{"formula": "C14 TiMn2", "xc": "r2SCAN", "remark": "doubtful", "density of states N(E) averaged over approximately EF ± 0.4 eV [states/eV per atom]": 0.634, "near-EF spin polarization [%]": -18.67, "highest spin magnetic moment among all atomic sites [μB]": 3.371}
{"formula": "Sn5SiC6", "sg": "P31m, No. 157", "xc": "r2SCAN", "ΔHf [eV per atom]": 0.55}